DFT results

tetragonal HgCdS2 (110) (I-42d, No. 122), d_slab = 4.1 Å; r²SCAN; computed band gap: 1.9 eV
LaZnPO (P4/nmm), (100) surface, 6.0 Å film; HSE; computed direct band gap: 1.543 eV [observed: bulk LaZnPO (P4/nmm): band gap = 1.5 eV (approximate)]
Sc2Te (I4/mmm), Y substituting for Sc (5-fold site), 1 in 20; r²SCAN; cell parameter a: 4.122 Å; c-axis length: 16.18 Å; avg. dopant–NN distance (5 neighbors): 3.044 Å; volumetric strain based on volume per atom: 1.183 %
monoclinic AlAg3 (001) (C2/c, No. 15), d_slab = 11.7 Å; HSE (remark: doubtful: it includes the strain energy of another functional's geometry); specific surface energy: 0.8 J m⁻²
rhombohedral NbTaC2 (R3m, No. 160); HSE (remark: doubtful: it includes the strain energy of another functional's geometry); formation enthalpy: -0.7 eV per atom
Hf4ZrSTe9 (Cm), sheet, 1 layer; r2SCAN+D3(BJ)-ATM; energy of cleavage: 0.3 J m⁻²
monoclinic Nb6Al2MgC3 (Cm, No. 8); LDA (remark: doubtful: it includes the strain energy of another functional's geometry); excess enthalpy over a mechanical mixture of R3m MgNb2C and R3m AlNb2C: -3.555 meV atom⁻¹
hexagonal AlCrTi4N2 (P-6m2, No. 187), Vac_Al^{×} defect, pure-element reservoirs, 32-atom supercell; GGA-PBEsol; E_form: 3.5 eV
trigonal Zr2Hf2S5Se3 (P3m1, No. 156), As_S defect (site 5 of 5), site fraction 1/15; MS-PBEl (remark: doubtful: it includes the strain energy of another functional's geometry); ΔE_sub: 2.8 eV
Th2Pd2In (P4/mbm), (100) surface, 15.6 Å film; r²SCAN; average DOS within approximately ±0.2 eV of the Fermi level: 0.777 states/eV per atom
Zr3Ti3Ge2Si (P-62m), (10-10) surface, 18.2 Å film; HISS (remark: doubtful: it includes the strain energy of another functional's geometry); specific surface energy: 2.4 J m⁻²
hexagonal Pb7F12Br2 (P-6, No. 174), Sn_Pb defect (4-fold site), site fraction 1/14; PET-MAD-S 1.6 (machine-learned potential); ΔE_sub: 0.5 eV